First-principles data

We ran DFT (r2SCAN) on Mg2NiRh5B2 (210) (space group P4/mbm) (top layer Mg, then Mg and NiRh3 and, on the other side, top layer Rh2B2, then Rh) and found that its mean surface excess energy per unit area is 2.08 J/m² and its isotropic part of the mean tensile surface stress is 1.4 N/m.

When a Sb-on-As antisite defect (Sb_As) in SbAsTeSe2 (space group R3m) (in the growth regime where the defect forms most readily) is calculated with r2SCAN+rVV10 with HSE06 band edges, the defect formation energy at mid-gap is 0.10 eV.

When PuNi3-type YIr3 (0001) (top layer half a plane of Ir, then Y) is calculated with DFT (r2SCAN), the workfunction is 3.0 eV.

We ran DFT (r2SCAN) on SmZnTl (20-23) (space group P63/mmc) (top layer Zn, then Sm and, on the other side, top layer Tl, then Sm) and found that its mean surface excess energy per unit area is 1.03 J/m² and its isotropic part of the mean tensile surface stress is 0.8 N/m.

When K2NiF4-type SrLaCoO4 (103) (space group I4mm) (top layer O, then 0.5 O (out of 2 O) and La and, on the other side, top layer 1.5 O (out of 2 O), then Sr) is calculated with r2SCAN+U, the mean surface excess energy per unit area is 1.67 J/m² and the isotropic part of the mean tensile surface stress is -0.6 N/m.

When La3BiSe6 (110) (space group Cmc21) (top layer Se, then La) is calculated with r2SCAN+rVV10, the filled surface-state position with respect to the VB maximum is 0.20 eV and the tensile surface stress τ averaged over in-plane directions is 0.2 N/m.

When the dilute limit of P doping in tetragonal YSi2 is calculated with DFT (r2SCAN) (remark: it replaces Si; with a chemical potential of 0.0 eV for the replaced atom), the impurity solution energy relative to its pure element is -0.24 eV.

We ran DFT (r2SCAN) on the dilute limit of Sb doping in Nb5Ge3 (space group I4/mcm) (remark: it replaces Ge) and found that its ΔH_soln (at solute saturation) is 0.24 eV and its ΔV on adding the solute is 6.5 Å³ per solute atom.